First-principles data

- CaMoSiO5 (space group C2/c), Bi substituting for Si, 1 in 4: SCAN+rVV10 (remark: doubtful: the result may have an error that comes from the set-up or the analysis) calculated largest energy gap near the Fermi level 0.259 eV
- La6RhP2S3 (space group C2/m), neutral P vacancy, 36-atom simulation cell: HSE density of states within about 0.4 eV of the Fermi energy 0.447 states/eV per atom